Ni8Si in I4/mmm was studied in optB88-vdW (remark: doubtful: it includes the strain energy of another functional's geometry), where its enthalpy of formation equals -0.15 eV atom⁻¹.
Within PET-OMat-S (machine-learned potential), CaPd5 in F-43m is found to have an enthalpy of formation of -0.34 eV atom⁻¹.
Within DFT-r2SCAN, NbTa2Ge2Si4 in Fmm2 is found to have an enthalpy of formation of -0.30 eV atom⁻¹.
Pb6SSe4Te in P3m1 was studied in DFT (LDA) (remark: doubtful: it includes the strain energy of another functional's geometry), where its enthalpy of formation equals -0.49 eV atom⁻¹.
Within r²SCAN+D3(BJ), Hf2ZrSn2Se10 in P-3m1 is found to have an enthalpy of formation of -1.12 eV atom⁻¹.
Within DFT-PBEsol, HgCdSSe in P3m1 is found to have an enthalpy of formation of -0.37 eV atom⁻¹.
Within PBEsol+SOC, HfTaSiGe in P21/m (remark: doubtful: it includes the strain energy of another functional's geometry) is found to have an enthalpy of formation of -0.54 eV atom⁻¹.
Within DFT (LDA), ordered Al0.2Sc0.8N in I4/m (remark: doubtful: it includes the strain energy of another functional's geometry) is found to have an enthalpy of formation of -2.12 eV atom⁻¹.
Within MACE-MPA-0 (machine-learned potential), Ag2CdSiSe2Te2 in C2 is found to have an enthalpy of formation of -0.28 eV atom⁻¹.
Within DFT (LDA), AtBr2F in Cmc21 is found to have an enthalpy of formation of -0.79 eV atom⁻¹.
ordered NbS0.5Se0.5Te in P3m1 was studied in r²SCAN+rVV10, where its enthalpy of formation equals -0.79 eV atom⁻¹.
Cs2GaH4F in P4/mmm was studied in r²SCAN+D3(BJ), where its enthalpy of formation equals -0.78 eV atom⁻¹.